First-principles data

Ag3SCl (R3) by GGA-PBEsol → formation enthalpy -0.2 eV per atom
NiMo2TiGe8 (Pm) by SevenNet-l3i5 (machine-learned potential) → formation enthalpy -0.2 eV per atom
Al2S3 (Cc) by GGA-PBEsol → formation enthalpy -1.1 eV per atom [expt.: Al2S3 (P61): formation enthalpy = -172.9 kcal/mol (298 K, combustion microbomb calorimetry)]
α-MgH2 by PET-OMAD-S (machine-learned potential) → formation enthalpy -0.2 eV per atom [expt.: formation enthalpy = -75.3 kJ/mol, or -0.26 eV/atom (rutile)]
OsBC (P6_3mc) by GGA-PBE → formation enthalpy 0.5 eV per atom
TiZr2HfSe8 (P-42m) by WC (remark: doubtful: it includes the strain energy of another functional's geometry) → formation enthalpy -1.0 eV per atom
TiSnPb2O6 (Fm-3m) by GGA-PBEsol → formation enthalpy -1.9 eV per atom
alpha-SnS (Pnma) by PET-MAD-S 1.6 (machine-learned potential) (remark: doubtful: it includes the strain energy of another functional's geometry) → formation enthalpy -0.5 eV per atom [expt.: formation enthalpy = -24 kcal/mol (herzenbergite)]
TaAlTe4 (P-6m2) by PBE+D3(BJ) → formation enthalpy -0.2 eV per atom
Fe4TiCa (F-43m) by MACE-MPA-0 (machine-learned potential) → formation enthalpy 0.1 eV per atom
SnLi4H4 (I4/m) by SevenNet-l3i5 (machine-learned potential) (remark: doubtful: it relaxed to a cell whose proportions differ from the given one's by over 8%) → formation enthalpy -0.2 eV per atom
TaVS5 (C2/m) by GGA-PBE → formation enthalpy -0.6 eV per atom
Mn3V2Sr5O15 (P1) by PBE+U → formation enthalpy -2.6 eV per atom
ferroelectric LiNbO3 (R3c) by r²SCAN (remark: doubtful: it includes the strain energy of another functional's geometry) → formation enthalpy -2.7 eV per atom [expt.: formation enthalpy = -1365.2 kJ/mol (hexagonal, 298 K)]
Nb4Se3 (R-3m) by r²SCAN (remark: doubtful: it includes the strain energy of another functional's geometry) → formation enthalpy -0.3 eV per atom
HfTiPb2O6 (P4/mmm) by SevenNet-l3i5 (machine-learned potential) → formation enthalpy -2.4 eV per atom